At the HSE06 on r2SCAN+rVV10 geometries level, an O-site vacancy at the (010)-plane 180° domain wall in Pca2₁ orthorhombic Hf0.5Zr0.5O2 (with the tetragonal pattern kept and the polar layers in register, cations ordered in planes that alternate along c, charge 0, defect at (0.25, 0.75, 0.25) of the non-polar parent's cell, 3-fold O site, one defect per 53 Å² of wall, wall moving with oxygen staying in its cation tetrahedron) (remark: not checked against measurements) shows an activation energy for the domain wall to step through the defect (easier direction) of 0.039 eV, an activation energy of the single wall step that crosses the defect, taken in the harder direction of 0.041 eV, an overall DW propagation barrier across the defect site (easier direction) of 0.224 eV, an overall migration barrier of the domain wall past the defect in the harder direction of 0.230 eV and a DW migration barrier, defect-free, same wall area of 0.145 eV.

At the LDA on r2SCAN+rVV10 geometries level, strontium replacing hafnium paired with a vacancy of oxygen at the 180-degree domain wall on (010) in polar orthorhombic (Pca21) Hf0.5Zr0.5O2 (with the tetragonal pattern reversed and the polar layers in register, which is locally Pbca, cations ordered in planes that alternate along c, charge 0, defect at (0, 0, 0) and (0.25, -0.25, 0.25) of the non-polar parent's cell, 3-fold O site, one defect per 53 Å² of wall, wall moving with oxygen crossing the cation plane) (remark: not checked against measurements) shows an activation energy for the domain wall to step through the defect (easier direction) of 0.808 eV, an activation energy of the single wall step that crosses the defect, taken in the harder direction of 0.997 eV, an overall DW propagation barrier across the defect site (easier direction) of 0.882 eV, an overall migration barrier of the domain wall past the defect in the harder direction of 0.997 eV and a DW migration barrier, defect-free, same wall area of 0.766 eV.

At the LDA on r2SCAN+rVV10 geometries level, Mg_Zn at the 180° (21-30) domain wall in wurtzite ZnO (an IDB* with a kink every 2½ cells, whose step moves those kinks, charge 0, one defect per 89 Å² of wall) (remark: not checked against measurements) shows an activation energy for the domain wall to step through the defect (easier direction) of 0.523 eV, an activation energy of the single wall step that crosses the defect, taken in the harder direction of 0.524 eV, an overall DW propagation barrier across the defect site (easier direction) of 0.537 eV, an overall migration barrier of the domain wall past the defect in the harder direction of 0.538 eV and a DW migration barrier, defect-free, same wall area of 0.524 eV.

At the r2SCAN+rVV10 level, a proton bound to O at the 180° domain wall on (100) in tetragonal PbTiO3 (with a and b clamped to SrTiO3, charge +1, defect at (0.5, 0.5, 0) of the non-polar parent's cell, one defect per 65 Å² of wall, wall moving held flat) (remark: not checked against measurements; the path didn't fully converge; the true top may be higher; uncorrected for its images' field, which can attract the wall) shows an activation energy for the domain wall to step through the defect (easier direction) of 0.162 eV, an activation energy of the single wall step that crosses the defect, taken in the harder direction of 0.162 eV, an overall DW propagation barrier across the defect site (easier direction) of 0.487 eV and an overall migration barrier of the domain wall past the defect in the harder direction of 0.488 eV.

According to r2SCAN on r2SCAN+rVV10 geometries, Y_Al at the 180° (10-10) domain wall in wurtzite AlN (the zigzag inversion boundary IDB*, at +4% biaxial strain across the polar axis, charge 0, one defect per 94 Å² of wall, wall moving held flat) (remark: not checked against measurements) has an activation energy for the domain wall to step through the defect (easier direction) of 2.019 eV, an activation energy of the single wall step that crosses the defect, taken in the harder direction of 2.237 eV, an overall DW propagation barrier across the defect site (easier direction) of 2.228 eV, an overall migration barrier of the domain wall past the defect in the harder direction of 2.237 eV and a DW migration barrier, defect-free, same wall area of 2.039 eV.

According to r2SCAN+rVV10, Sn in place of Ti at the 180° domain wall on (100) in tetragonal PbTiO3 (with a and b clamped to SrTiO3, charge 0, defect at (0.5, 0.5, 0.5) of the non-polar parent's cell, one defect per 65 Å² of wall, wall moving held flat) (remark: not checked against measurements) has an activation energy for the domain wall to step through the defect (easier direction) of 0.190 eV, an activation energy of the single wall step that crosses the defect, taken in the harder direction of 0.191 eV, an overall DW propagation barrier across the defect site (easier direction) of 0.432 eV, an overall migration barrier of the domain wall past the defect in the harder direction of 0.433 eV and a DW migration barrier, defect-free, same wall area of 0.317 eV.

According to HSE06 on r2SCAN+rVV10 geometries, V_Al at a (11-20) 180° domain wall in wurtzite AlN (the armchair inversion boundary, charge -3, one defect per 107 Å² of wall, wall moving held flat) (remark: not checked against measurements; uncorrected for its images' field, which can attract the wall) has an activation energy for the domain wall to step through the defect (easier direction) of 1.270 eV, an activation energy of the single wall step that crosses the defect, taken in the harder direction of 1.270 eV, an overall DW propagation barrier across the defect site (easier direction) of 2.442 eV and an overall migration barrier of the domain wall past the defect in the harder direction of 2.443 eV.

At the HSE06 on r2SCAN+rVV10 geometries level, Si substituting for Hf at the 180° domain wall on (010) in ferroelectric orthorhombic (Pca2_1) Hf0.5Zr0.5O2 (with the tetragonal pattern reversed and the polar layers in register, which is locally Pbca, cations ordered in planes that alternate along c, charge 0, defect at (0, 0, 0) of the non-polar parent's cell, one defect per 53 Å² of wall, wall moving with oxygen crossing the cation plane) (remark: not checked against measurements) shows an activation energy for the domain wall to step through the defect (easier direction) of 0.415 eV, an activation energy of the single wall step that crosses the defect, taken in the harder direction of 0.850 eV, an overall DW propagation barrier across the defect site (easier direction) of 1.251 eV, an overall migration barrier of the domain wall past the defect in the harder direction of 1.264 eV and a DW migration barrier, defect-free, same wall area of 0.849 eV.

At the LDA on r2SCAN+rVV10 geometries level, yttrium replacing hafnium paired with a vacancy of oxygen at the 180-degree domain wall on (010) in polar orthorhombic (Pca21) Hf0.5Zr0.5O2 (with the tetragonal pattern reversed and the polar layers in register, which is locally Pbca, cations ordered in planes that alternate along c, charge +1, defect at (0, 0, 0) and (0.25, -0.25, -0.25) of the non-polar parent's cell, 3-fold O site, one defect per 53 Å² of wall, wall moving with oxygen crossing the cation plane) (remark: not checked against measurements; the defect partly reverses its neighbours; the defect changes its form as the wall passes; a layer can be half reversed, so the wall's places are only nominal; the defect's form is only metastable; a lower path may be missing; a well on the path isn't counted; an upper bound; uncorrected for its images' field, which can attract the wall) shows an activation energy for the domain wall to step through the defect (easier direction) of 1.248 eV, an activation energy of the single wall step that crosses the defect, taken in the harder direction of 1.270 eV, an overall DW propagation barrier across the defect site (easier direction) of 1.310 eV and an overall migration barrier of the domain wall past the defect in the harder direction of 1.471 eV.

At the PBEsol on r2SCAN+rVV10 geometries level, an O-site vacancy at the (010)-plane 180° domain wall in Pca2₁ orthorhombic HfO2 (with the tetragonal pattern kept and the polar layers in register, charge +2, defect at (0.25, 0.75, 0.25) of the non-polar parent's cell, 3-fold O site, one defect per 106 Å² of wall, wall moving with oxygen staying in its cation tetrahedron) (remark: not checked against measurements; a lower form on the path isn't counted; uncorrected for its images' field, which can attract the wall) shows an activation energy for the domain wall to step through the defect (easier direction) of 0.029 eV, an activation energy of the single wall step that crosses the defect, taken in the harder direction of 0.029 eV, an overall DW propagation barrier across the defect site (easier direction) of 0.794 eV and an overall migration barrier of the domain wall past the defect in the harder direction of 0.806 eV.

According to PBEsol on r2SCAN+rVV10 geometries, W substituting for Hf at the 180° domain wall on (100) in ferroelectric orthorhombic (Pca2_1) Hf0.5Zr0.5O2 (with the tetragonal pattern reversed and the polar layers in register, cations ordered in planes that alternate along c, charge +2, defect at (0, 0, 0) of the non-polar parent's cell, one defect per 51 Å² of wall, wall moving with oxygen crossing the cation plane) (remark: not checked against measurements; uncorrected for its images' field, which can attract the wall) has an activation energy for the domain wall to step through the defect (easier direction) of 0.187 eV, an activation energy of the single wall step that crosses the defect, taken in the harder direction of 0.294 eV, an overall DW propagation barrier across the defect site (easier direction) of 0.287 eV and an overall migration barrier of the domain wall past the defect in the harder direction of 0.294 eV.

According to PBEsol on r2SCAN+rVV10 geometries, paired Sc_Al and V_N at the 180° DW on (11-20) in wz-AlN (the armchair inversion boundary, charge +1, defect at (0.333, 0.667, 0) and (0.333, 0.667, -0.5) of the non-polar parent's cell, one defect per 107 Å² of wall, wall moving held flat) (remark: not checked against measurements; uncorrected for its images' field, which can attract the wall) has an activation energy for the domain wall to step through the defect (easier direction) of 1.489 eV, an activation energy of the single wall step that crosses the defect, taken in the harder direction of 1.502 eV, an overall DW propagation barrier across the defect site (easier direction) of 2.083 eV and an overall migration barrier of the domain wall past the defect in the harder direction of 2.287 eV.

According to HSE06 on r2SCAN+rVV10 geometries, an Sc_Al + O_N complex at the (21-30)-plane 180° domain wall in wurtzite AlN (an IDB* with a kink every 2½ cells, whose step moves those kinks, charge +1, defect at (0.333, 0.667, 0) and (0.333, 0.667, 0.5) of the non-polar parent's cell, one defect per 82 Å² of wall) (remark: not checked against measurements; uncorrected for its images' field, which can attract the wall) has an activation energy for the domain wall to step through the defect (easier direction) of 0.620 eV, an activation energy of the single wall step that crosses the defect, taken in the harder direction of 0.761 eV, an overall DW propagation barrier across the defect site (easier direction) of 1.226 eV and an overall migration barrier of the domain wall past the defect in the harder direction of 1.534 eV.

At the LDA on r2SCAN+rVV10 geometries level, Ga_Al at the 180° (21-30) domain wall in wurtzite AlN (an IDB* with a kink every 2½ cells, whose step moves those kinks, charge 0, one defect per 82 Å² of wall) (remark: not checked against measurements) shows an activation energy for the domain wall to step through the defect (easier direction) of 0.983 eV, an activation energy of the single wall step that crosses the defect, taken in the harder direction of 0.983 eV, an overall DW propagation barrier across the defect site (easier direction) of 1.080 eV, an overall migration barrier of the domain wall past the defect in the harder direction of 1.081 eV and a DW migration barrier, defect-free, same wall area of 0.976 eV.

At the LDA on r2SCAN+rVV10 geometries level, Mg in place of Al at the 180° domain wall on (21-30) in wurtzite AlN (an IDB* with a kink every 2½ cells, whose step moves those kinks, at +4% biaxial strain across the polar axis, charge -1, one defect per 83 Å² of wall) (remark: not checked against measurements; uncorrected for its images' field, which can attract the wall) shows an activation energy for the domain wall to step through the defect (easier direction) of 0.479 eV, an activation energy of the single wall step that crosses the defect, taken in the harder direction of 0.483 eV, an overall DW propagation barrier across the defect site (easier direction) of 0.728 eV and an overall migration barrier of the domain wall past the defect in the harder direction of 0.779 eV.

At the r2SCAN on r2SCAN+rVV10 geometries level, Lu_Ga at the 180° (10-10) domain wall in wurtzite GaN (the zigzag inversion boundary IDB*, charge 0, one defect per 99 Å² of wall, wall moving held flat) (remark: not checked against measurements) shows an activation energy for the domain wall to step through the defect (easier direction) of 3.348 eV, an activation energy of the single wall step that crosses the defect, taken in the harder direction of 3.486 eV, an overall DW propagation barrier across the defect site (easier direction) of 3.504 eV, an overall migration barrier of the domain wall past the defect in the harder direction of 3.521 eV and a DW migration barrier, defect-free, same wall area of 3.418 eV.

At the HSE06 on r2SCAN+rVV10 geometries level, Ce substituting for Hf at the 180° domain wall on (010) in ferroelectric orthorhombic (Pca2_1) Hf0.5Zr0.5O2 (with the tetragonal pattern reversed and the polar layers in register, which is locally Pbca, cations ordered in planes that alternate along c, charge 0, defect at (0, 0, 0) of the non-polar parent's cell, one defect per 53 Å² of wall, wall moving with oxygen crossing the cation plane) (remark: not checked against measurements) shows an activation energy for the domain wall to step through the defect (easier direction) of 0.922 eV, an activation energy of the single wall step that crosses the defect, taken in the harder direction of 0.967 eV, an overall DW propagation barrier across the defect site (easier direction) of 0.952 eV, an overall migration barrier of the domain wall past the defect in the harder direction of 0.967 eV and a DW migration barrier, defect-free, same wall area of 0.849 eV.

At the HSE06 on r2SCAN+rVV10 geometries level, O in place of N at the 180° domain wall on (21-30) in wurtzite AlN (an IDB* with a kink every 2½ cells, whose step moves those kinks, charge +1, one defect per 82 Å² of wall) (remark: not checked against measurements; uncorrected for its images' field, which can attract the wall) shows an activation energy for the domain wall to step through the defect (easier direction) of 0.849 eV, an activation energy of the single wall step that crosses the defect, taken in the harder direction of 0.851 eV, an overall DW propagation barrier across the defect site (easier direction) of 1.156 eV and an overall migration barrier of the domain wall past the defect in the harder direction of 1.222 eV.

According to HSE06 on r2SCAN+rVV10 geometries, a vacancy of O at the 180° domain wall on (21-30) in wurtzite ZnO (an IDB* with a kink every 2½ cells, whose step moves those kinks, charge +2, one defect per 89 Å² of wall) (remark: not checked against measurements; uncorrected for its images' field, which can attract the wall) has an activation energy for the domain wall to step through the defect (easier direction) of 0.216 eV, an activation energy of the single wall step that crosses the defect, taken in the harder direction of 0.218 eV, an overall DW propagation barrier across the defect site (easier direction) of 0.720 eV and an overall migration barrier of the domain wall past the defect in the harder direction of 0.808 eV.

At the PBEsol on r2SCAN+rVV10 geometries level, the W-on-Nb substitutional defect at the 180° ferroelectric domain wall parallel to (11-20) in R3c LiNbO3 (the Y wall, charge +1, defect at (0, 0, 0) of the non-polar parent's rhombohedral cell, one defect per 82 Å² of wall) (remark: not checked against measurements; uncorrected for its images' field, which can attract the wall) shows an activation energy for the domain wall to step through the defect (easier direction) of 0.193 eV, an activation energy of the single wall step that crosses the defect, taken in the harder direction of 0.194 eV, an overall DW propagation barrier across the defect site (easier direction) of 0.193 eV and an overall migration barrier of the domain wall past the defect in the harder direction of 0.194 eV.

At the r2SCAN+rVV10 level, W in place of Zr at the 180° domain wall on (010) in polar orthorhombic (Pca21) ZrO2 (with the tetragonal pattern reversed and the polar layers in register, which is locally Pbca, charge +2, defect at (0, 0, 0) of the non-polar parent's cell, one defect per 54 Å² of wall, wall moving with oxygen crossing the cation plane) (remark: not checked against measurements; uncorrected for its images' field, which can attract the wall) shows an activation energy for the domain wall to step through the defect (easier direction) of 0.818 eV, an activation energy of the single wall step that crosses the defect, taken in the harder direction of 0.841 eV, an overall DW propagation barrier across the defect site (easier direction) of 0.919 eV and an overall migration barrier of the domain wall past the defect in the harder direction of 0.920 eV.

According to PBEsol on r2SCAN+rVV10 geometries, Mg in place of Ti at the 180° domain wall on (100) in tetragonal PbTiO3 (with a and b clamped to SrTiO3, charge -2, defect at (0.5, 0.5, 0.5) of the non-polar parent's cell, one defect per 65 Å² of wall, wall moving held flat) (remark: not checked against measurements; uncorrected for its images' field, which can attract the wall) has an activation energy for the domain wall to step through the defect (easier direction) of 0.178 eV, an activation energy of the single wall step that crosses the defect, taken in the harder direction of 0.178 eV, an overall DW propagation barrier across the defect site (easier direction) of 0.487 eV and an overall migration barrier of the domain wall past the defect in the harder direction of 0.487 eV.

According to PBEsol on r2SCAN+rVV10 geometries, Si_Ga at the 180° (10-10) domain wall in wurtzite GaN (the zigzag inversion boundary IDB*, charge +1, one defect per 99 Å² of wall, wall moving held flat) (remark: not checked against measurements; uncorrected for its images' field, which can attract the wall) has an activation energy for the domain wall to step through the defect (easier direction) of 3.574 eV, an activation energy of the single wall step that crosses the defect, taken in the harder direction of 3.732 eV, an overall DW propagation barrier across the defect site (easier direction) of 3.574 eV and an overall migration barrier of the domain wall past the defect in the harder direction of 3.732 eV.

According to r2SCAN+rVV10, silicon replacing hafnium paired with a vacancy of oxygen at the 180-degree domain wall on (010) in polar orthorhombic (Pca21) HfO2 (with the tetragonal pattern reversed and the polar layers in register, which is locally Pbca, charge 0, defect at (0, 0, 0) and (0.25, -0.25, -0.25) of the non-polar parent's cell, 3-fold O site, one defect per 53 Å² of wall, wall moving with oxygen crossing the cation plane) (remark: not checked against measurements; the defect partly reverses its neighbours; a lower path may be missing) has an activation energy for the domain wall to step through the defect (easier direction) of 0.400 eV, an activation energy of the single wall step that crosses the defect, taken in the harder direction of 0.916 eV, an overall DW propagation barrier across the defect site (easier direction) of 1.474 eV and an overall migration barrier of the domain wall past the defect in the harder direction of 1.503 eV.

At the PBEsol on r2SCAN+rVV10 geometries level, H⁺ bound to O at the 180° (100) domain wall in orthorhombic Pca2_1 HfO2 (with the tetragonal pattern kept and the polar layers in register, charge +1, defect at (0.25, 0.75, 0.25) of the non-polar parent's cell, 3-fold O site, one defect per 51 Å² of wall, wall moving with oxygen staying in its cation tetrahedron) (remark: not checked against measurements; the fixed cell favours places midway through a step; depends on the cell's width; a lower path may be missing; uncorrected for its images' field, which can attract the wall) shows an activation energy for the domain wall to step through the defect (easier direction) of 0.546 eV, an activation energy of the single wall step that crosses the defect, taken in the harder direction of 0.591 eV, an overall DW propagation barrier across the defect site (easier direction) of 0.600 eV and an overall migration barrier of the domain wall past the defect in the harder direction of 0.614 eV.

At the r2SCAN+rVV10 level, H⁺ bound to O at the 180° (010) domain wall in orthorhombic Pca2_1 Hf0.5Zr0.5O2 (with the tetragonal pattern reversed and the polar layers in register, which is locally Pbca, cations ordered in planes that alternate along c, charge +1, defect at (0.25, 0.75, 0.25) of the non-polar parent's cell, 3-fold O site, one defect per 53 Å² of wall, wall moving with oxygen crossing the cation plane) (remark: not checked against measurements; uncorrected for its images' field, which can attract the wall) shows an activation energy for the domain wall to step through the defect (easier direction) of 0.709 eV, an activation energy of the single wall step that crosses the defect, taken in the harder direction of 0.757 eV, an overall DW propagation barrier across the defect site (easier direction) of 0.830 eV and an overall migration barrier of the domain wall past the defect in the harder direction of 0.847 eV.

At the r2SCAN+rVV10 level, H⁺ bound to O at the 180° (100) domain wall in orthorhombic Pca2_1 ZrO2 (with the tetragonal pattern kept and the polar layers in register, charge +1, defect at (0.25, 0.75, 0.25) of the non-polar parent's cell, 3-fold O site, one defect per 51 Å² of wall, wall moving with oxygen staying in its cation tetrahedron) (remark: not checked against measurements; the fixed cell favours places midway through a step; depends on the cell's width; a lower path may be missing; uncorrected for its images' field, which can attract the wall) shows an activation energy for the domain wall to step through the defect (easier direction) of 0.576 eV, an activation energy of the single wall step that crosses the defect, taken in the harder direction of 0.663 eV, an overall DW propagation barrier across the defect site (easier direction) of 0.734 eV and an overall migration barrier of the domain wall past the defect in the harder direction of 0.740 eV.

According to r2SCAN+rVV10, a vacancy of Pb paired with a vacancy of O at the 180° domain wall on (100) in tetragonal PbTiO3 (with a and b clamped to SrTiO3, charge 0, defect at (0, 0, 0) and (-0.5, 0, -0.5) of the non-polar parent's cell, one defect per 65 Å² of wall, wall moving held flat) (remark: not checked against measurements) has an activation energy for the domain wall to step through the defect (easier direction) of 0.265 eV, an activation energy of the single wall step that crosses the defect, taken in the harder direction of 0.613 eV, an overall DW propagation barrier across the defect site (easier direction) of 0.582 eV, an overall migration barrier of the domain wall past the defect in the harder direction of 1.008 eV and a DW migration barrier, defect-free, same wall area of 0.317 eV.

At the HSE06 on r2SCAN+rVV10 geometries level, Yb substituting for Hf at the 180° domain wall on (010) in ferroelectric orthorhombic (Pca2_1) Hf0.5Zr0.5O2 (with the tetragonal pattern reversed and the polar layers in register, which is locally Pbca, cations ordered in planes that alternate along c, charge -1, defect at (0, 0, 0) of the non-polar parent's cell, one defect per 53 Å² of wall, wall moving with oxygen crossing the cation plane) (remark: not checked against measurements; uncorrected for its images' field, which can attract the wall) shows an activation energy for the domain wall to step through the defect (easier direction) of 0.966 eV, an activation energy of the single wall step that crosses the defect, taken in the harder direction of 0.985 eV, an overall DW propagation barrier across the defect site (easier direction) of 0.966 eV and an overall migration barrier of the domain wall past the defect in the harder direction of 0.985 eV.

At the PBEsol on r2SCAN+rVV10 geometries level, Be in place of Hf at the 180° domain wall on (010) in polar orthorhombic (Pca21) Hf0.5Zr0.5O2 (with the tetragonal pattern reversed and the polar layers in register, which is locally Pbca, cations ordered in planes that alternate along c, charge -2, defect at (0, 0, 0) of the non-polar parent's cell, one defect per 53 Å² of wall, wall moving with oxygen crossing the cation plane) (remark: not checked against measurements; uncorrected for its images' field, which can attract the wall) shows an activation energy for the domain wall to step through the defect (easier direction) of 0.820 eV, an activation energy of the single wall step that crosses the defect, taken in the harder direction of 0.868 eV, an overall DW propagation barrier across the defect site (easier direction) of 0.871 eV and an overall migration barrier of the domain wall past the defect in the harder direction of 0.874 eV.

According to LDA on r2SCAN+rVV10 geometries, N substituting for O at the 180° domain wall on (010) in ferroelectric orthorhombic (Pca2_1) Hf0.5Zr0.5O2 (with the tetragonal pattern reversed and the polar layers in register, which is locally Pbca, cations ordered in planes that alternate along c, charge -1, defect at (0.25, 0.25, 0.25) of the non-polar parent's cell, 4-fold O site, one defect per 53 Å² of wall, wall moving with oxygen crossing the cation plane) (remark: not checked against measurements; uncorrected for its images' field, which can attract the wall) has an activation energy for the domain wall to step through the defect (easier direction) of 0.780 eV, an activation energy of the single wall step that crosses the defect, taken in the harder direction of 0.795 eV, an overall DW propagation barrier across the defect site (easier direction) of 0.857 eV and an overall migration barrier of the domain wall past the defect in the harder direction of 0.869 eV.

At the r2SCAN on r2SCAN+rVV10 geometries level, Ti substituting for Zr at the 180° domain wall on (010) in ferroelectric orthorhombic (Pca2_1) ZrO2 (with the tetragonal pattern kept and the polar layers in register, charge 0, defect at (0, 0, 0) of the non-polar parent's cell, one defect per 54 Å² of wall, wall moving with oxygen staying in its cation tetrahedron) (remark: not checked against measurements) shows an activation energy for the domain wall to step through the defect (easier direction) of 0.005 eV, an activation energy of the single wall step that crosses the defect, taken in the harder direction of 0.062 eV, an overall DW propagation barrier across the defect site (easier direction) of 0.246 eV, an overall migration barrier of the domain wall past the defect in the harder direction of 0.247 eV and a DW migration barrier, defect-free, same wall area of 0.056 eV.